Simulation summary

A Se atom (in Cl2HHfSe; bonded to H and Hf; accepting an H bond from O) of the adsorbed product of the step O-HfCl3* + H2Se → O-HfCl2(SeH)* + HCl (earlier: HfCl4 binds at O-H and loses Cl as HCl) on α-cristobalite SiO2(101) with 4.9 single silanols per nm² (coverage 0.61 per nm²) was studied in HSE06 ΔSCF on r2SCAN+rVV10 geometries (remark: its lab check passed, but had no case like this; its calibration, in a metal, may not carry over; the product may have lower forms), where its core-level Se 3d5/2 binding energy (from the vacuum level of the adsorbate-free surface, calibrated to one measured line) equals 60.42 eV.